compound; space group; theory; result
RbYMgTe₃; P2₁/m; r2SCAN+rVV10; volume per atom 36.8 A^3/atom
YTe₅; Cmcm; r2SCAN+rVV10; "absorptive part of the interband relative permittivity at 0.5 eV 17; absorptive part of the interband relative permittivity at 0.75 eV 15; absorptive part of the interband relative permittivity at 1 eV 14; absorptive part of the interband relative permittivity at 1.25 eV 26; absorptive part of the interband relative permittivity at 1.5 eV 14; absorptive part of the interband relative permittivity at 2 eV 6.9"
Li2TlScI6; R3; r2SCAN+rVV10; "thallium 6s occupation number per atom 2.0; thallium 6s band centre (filled states only, valence band top at zero) -3.96 eV; thallium 6p occupation number per atom 1.0; scandium 3d occupation number per atom 1.6; iodine 5p occupation number per atom 5.4; iodine 5p band centre (filled states only, valence band top at zero) -1.81 eV"
BaCaAu2In2; P-3m1; r2SCAN meta-GGA; "spectral width of the hyperbolic regime 0.00 eV; mean interband ε″ (800–2500 nm) 22"
Mg2NiCu5; P4/mmm; r2SCAN meta-GGA; "mean Bader atomic volume of magnesium 5.1 Å^3; mean Bader atomic volume of nickel 15.2 Å^3; mean Bader atomic volume of copper 15.2 Å^3"
BiNb4Se8; Imm2; r2SCAN meta-GGA; occupied Se 4p band center relative to the Fermi level -3.46 eV
Gd₂W₄O₁₅; P-1; r2SCAN shifted to the HSE06 gap; "long-wavelength refractive index 1.98; ε_inf 3.91; refractive index at a wavelength of 589 nm 2.02; long-wavelength birefringence 0.049; birefringence Δn at 589 nm 0.051; Abbe number Vd 34"
ordered CrAs₀.₂₅P₀.₇₅; Pmm2; r2SCAN meta-GGA; formation energy -0.51 eV/atom
VPd₂Pt; I4/mmm; r2SCAN meta-GGA; magnetic moment per atom 0.00 μB per atom
MgTi₄O₈; P1; r2SCAN+U; "m*_DOS (electrons) 6.3 m_e; effective conduction band density of states (300 K) 4e+20 cm^-3; energy of the next same-spin conduction band above the lowest conduction band 0.05 eV; energy distance to the bottom of the conduction band of opposite spin 0.06 eV; hole effective mass 4.7 m_e; effective hole mass for density of states calculations 6.1 m_e"
C₂₄H₁₂B₂N₄S₄; P-1; r2SCAN meta-GGA; r2SCAN-calculated gap in the absence of spin-orbit effects 0.71 eV
Cs₂Np₂VSe₆; C2/m; r2SCAN+rVV10; "site-resolved magnetic moment (Np) 3.20 μ_B; site-resolved magnetic moment (V) 2.33 μ_B"
MgWB₄; Immm; r2SCAN meta-GGA; "shortest B–B distance 1.71 Å; first-neighbor distance r(Mg–B) 2.38 Å; first-neighbor distance r(W–B) 2.41 Å"
Pu₂Al₃Ge; R-3m; r2SCAN meta-GGA; formation energy -0.52 eV/atom
K₂TlUCl₆; C2/m; r2SCAN+U; "potassium 3p occupation number per atom 6.0; potassium 3p band centre (filled states only, valence band top at zero) -14.67 eV; thallium 6s occupation number per atom 1.9; thallium 6s band centre (filled states only, valence band top at zero) -5.28 eV; thallium 6p occupation number per atom 0.7; uranium 6d occupation number per atom 1.7"
Mn₂RhSe₄; C2/m; HSE06 hybrid DFT; calculated bandgap 0.00 eV